Calculated properties

LDA gives Ruddlesden-Popper Sr2TiO4 with Sr-site Ca substitution (x = 1/4 per formula unit) (stress-free, space group Cm, the ideal Ruddlesden-Popper cell's axes a ≤ b, single domain at 0 K and fixed strain) (remark: the same calculation in r2SCAN+rVV10 missed its lab check; the cell is polar, so this may be a frozen ferroelectric's response) an avg. static dielectric constant κ of 48.7, a static k-value in the a direction of 66.0, a static relative permittivity along the b axis of 60.8 and a static dielectric constant along c of 19.4.

HSE06 gives silicon-doped tetragonal Hf0.5Zr0.5O2 (P42/nmc) with 3.12% of cation sites taken by Si and 3.12% of O sites empty without charge compensation (stress-free, one quasi-random Zr16Hf15SiO62 cell) (remark: the same calculation in r2SCAN+rVV10 missed its lab check; the tetragonal cell is distorted, and is tetragonal only on average) a one third of the trace of the static dielectric tensor at fixed strain of 33.2, a lowest eigenvalue of the clamped static dielectric tensor of 19.3, a middle principal static relative permittivity at fixed strain of 37.2 and a highest principal static relative permittivity at constant strain of 43.1.

r2SCAN predicts that Ce-doped t-ZrO2 (P42/nmc, 12.5% Ce on cation sites) (clamped to the polar phase's (111) plane at +2% biaxial strain, in its own lowest orientation, one quasi-random Zr28Ce4O64 cell) (remark: the same calculation in r2SCAN+rVV10 missed its lab check; the tetragonal cell is distorted, and is tetragonal only on average) has a one third of the trace of the static dielectric tensor at fixed strain of 55.6, a static κ normal to the film at fixed strain, fourfold axis about 55° off the film normal of 32.9, a lowest eigenvalue of the clamped static dielectric tensor of 20.5, a middle principal static relative permittivity at fixed strain of 38.5 and a highest principal static relative permittivity at constant strain of 107.9.

HSE06 predicts that m-HfO2 (space group P21/c) with substitutional Gd at 6.25% and Ti at 3.12% of cation sites plus charge-compensating vacancies at 1.56% of O sites (stress-free, one quasi-random Hf29Gd2TiO63 cell) has a one third of the trace of the static dielectric tensor at fixed strain of 17.3, a lowest eigenvalue of the clamped static dielectric tensor of 15.1, a middle principal static relative permittivity at fixed strain of 17.7 and a highest principal static relative permittivity at constant strain of 19.1.